monoclinic ordered Mg₀.₅Zn₀.₅Cl₂ (C2/m) (+1.6% biaxial strain in the (100) plane) was studied in MACE-MPA-0+D3(BJ) (machine-learned potential), where its energy relative to the unstrained structure equals 3.116 meV per atom and its half-trace of the in-plane stress tensor (compression negative) equals 1.426 GPa.
orthorhombic AgCuO (Cmme) (+1% uniaxial strain along [001]) was studied in GGA-PBE, where its atomic volume equals 16 Å^3/atom.
PdNiSn2 (Pmn21) was studied in DFT-LDA, where its electronic density of states near the Fermi level (within about 0.2 eV) equals 0.266 states/eV per atom.
Hf3Ti2Te10 (P-3m1) was studied in PBE+D3(BJ), where its atomic volume equals 27 Å^3/atom.